Relaxed structures from a DFT study of the gas-phase ligand exchange Co(tmeda)Cl2 + SiH2I2 → Co(tmeda)ClI + SiH2ClI; tmeda: tetramethylethylenediamine

They can include metastable forms and fragments. Learned potentials proposed many of the starting structures.

The products' complex (6 C, 2 Cl, 1 Co, 18 H, 2 I, 2 N and 1 Si atoms, quartet), relaxed in ωB97X-D3(BJ):
32
pbc="F F F"
Co 0.135 0.777 0.216
C -2.87 1.16 0.111
H -2.677 1.62 -0.866
H -2.775 1.941 0.878
H -3.894 0.744 0.14
N -1.873 0.107 0.368
C -2.114 -0.479 1.699
H -3.108 -0.961 1.738
H -1.338 -1.212 1.951
H -2.059 0.317 2.453
C -1.914 -0.913 -0.7
H -2.842 -1.512 -0.636
H -1.931 -0.377 -1.661
C -0.699 -1.83 -0.637
H -0.762 -2.596 -1.431
H -0.685 -2.365 0.322
N 0.566 -1.067 -0.751
C 1.664 -1.793 -0.085
H 1.806 -2.79 -0.541
H 1.442 -1.897 0.985
H 2.589 -1.213 -0.18
C 0.912 -0.827 -2.165
H 0.094 -0.3 -2.672
H 1.798 -0.182 -2.215
H 1.115 -1.784 -2.679
Cl 1.026 0.76 2.25
Cl 3.678 1.313 -0.237
I 0.133 2.721 -1.412
Si 3.472 2.727 1.243
H 2.163 3.378 1.139
H 3.788 2.113 2.541
I 5.16 4.42 0.833

The reactants' complex (6 C, 2 Cl, 1 Co, 18 H, 2 I, 2 N and 1 Si atoms, quartet), relaxed in ωB97X-D3(BJ):
32
pbc="F F F"
Co 0.238 0.6 0.438
C -0.133 -0.033 -2.439
H 0.306 0.953 -2.64
H -0.016 -0.684 -3.324
H -1.199 0.122 -2.23
N 0.537 -0.629 -1.268
C 1.968 -0.829 -1.556
H 2.416 0.134 -1.831
H 2.478 -1.19 -0.653
H 2.105 -1.548 -2.384
C -0.097 -1.911 -0.887
H -0.345 -2.504 -1.785
H 0.638 -2.489 -0.311
C -1.35 -1.686 -0.048
H -2.082 -1.097 -0.619
H -1.822 -2.658 0.192
N -1.041 -0.933 1.184
C -2.273 -0.393 1.783
H -2.953 -1.21 2.086
H -2.772 0.268 1.064
H -2.01 0.203 2.667
C -0.336 -1.767 2.173
H -0.094 -1.153 3.049
H -0.965 -2.623 2.478
H 0.615 -2.132 1.767
Cl -1.177 2.251 -0.075
Cl 2.055 0.617 1.694
I 2.261 3.162 -1.411
Si 1.222 4.401 0.395
H 1.041 3.536 1.567
H 0.011 5.067 -0.105
I 2.778 6.155 1.029
